Calculated properties

tetragonal Pb5S4Se(110) slab in I4/m, 13.3 Å thin film | HSE12 | calculated energy band gap 1.97 eV
monoclinic Al8CuGd2Ge4Pt in C2/m | HISS | calculated energy band gap 0.00 eV
orthorhombic Al2BP3 in Imm2 | HSE12s | calculated energy band gap 1.53 eV
tetragonal Al5IrNi3Pt(110) slab in P4mm, 6.2 Å thin film | DFT-r2SCAN | calculated energy band gap 0.00 eV